compound & symmetry & method & T_CW [K] \\
\hline
C₁₆H₂₆Cl₂CoN₂O₂ & P-1, No. 2 & r²SCAN+rVV10 & -2.6 \\